First-principles data

- suspended 12-cation-layer-thick TiO2 membrane cut parallel to the (110) plane of anatase (I41/amd), bare: HSE06 on r2SCAN+rVV10 geometries (remark: not checked against measurements; these methods wrongly put other TiO2 phases below rutile) energy relative to bulk rutile (P42/mnm) 233.5 meV per cation, bulk energy difference ΔE (parent crystal minus P42/mnm rutile) -91.7 meV per cation